With r2SCAN+rVV10, we obtain for ScPt2In in Fm-3m a cell volume per atom of 17.3 Å^3/atom. With HSE06, we obtain for CaY2S4 in Pnma, #62 a cell volume per atom of 23.6 Å^3/atom. With r²SCAN, we obtain for Na2Sn(SO4)2 in R-3m, #166 a cell volume per atom of 12.2 Å^3/atom. Calculations on CoSi15N32 in R-3 with r²SCAN yield a cell volume per atom of 7.3 Å^3/atom.